Simulation summary

Task: estimate the DD-RSH-CAM result for Rh on Zr's site in ZrSiO4 (space group I41/amd).
Answer: closest rhodium–oxygen distance, charge state -2 2.16 Å, magnitude of the Rh displacement from its lattice site for defect charge -2 0.16 Å, closest rhodium–oxygen distance, charge state -3 2.26 Å and magnitude of the Rh displacement from its lattice site for defect charge -3 0.34 Å